PdTi2O6 (space group P42/mnm) / r2SCAN+U / bulk elastic modulus: 232 GPa
orthorhombic LiRu3Al4 (space group No. 47), (010) slab / DFT-LDA / surface formation energy: 2.0 J/m^2
hexagonal ScAuGe (space group No. 186) / r2SCAN meta-GGA / shear modulus G: 51 GPa / elastic modulus (E): 132 GPa
tetragonal LiZrGe (space group No. 129), (001) slab / r2SCAN meta-GGA / E_vac − E_F: 2.0 eV
MnGa2 (space group P4/mmm) / r2SCAN meta-GGA / average formation energy E_f for a vacancy set: 1.41 eV
tetragonal Nb4FeSi (space group No. 124) / r2SCAN meta-GGA / net magnetic moment μ: 0.0 μ_B/atom
tetragonal Cr4Al (space group No. 139), (110) slab, slab: large / r2SCAN meta-GGA / E_ads(H) from r2SCAN: -0.85 eV / r²SCAN adsorption energy of OH: -1.74 eV / E_ads(H) − E_ads(OH) (r²SCAN): 0.89 eV
orthorhombic ordered Sb2TeSe0.5S1.5 (space group No. 26) / r2SCAN+rVV10 / ΔH_f: -0.2 eV/atom